Computed values

According to DFT-r2SCAN, H interstitial near the nitrided SiO2/4H-SiC interface on the polar faces (4.9 Å into the 4H-SiC from interface 1, the Si face, (0001), of 4H-SiC against nitrided SiO2, bonded to 1 C + 1 Si at charge +1, bonded to 2 Si at charge -1) (remark: one site in one model; its depth differs with its charge; the same calculation in HSE06 missed its lab check) has an effective correlation energy U (negative for negative-U behavior), charge state 0 of -1.35 eV.

At the DD-PBE0 level, a single O2 molecule in an interstitial position in low-density (4.75 g/cm³) amorphous InGaZnO4 (at a site beside a void where it rests at charge 0 as a triplet O2 molecule, with O bonded to no metal, and O bonded to no metal) (remark: a learned potential made the glass; not checked against measurements, and a related check on crystals missed; one site in one model) shows an effective correlation energy U of 0.22 eV.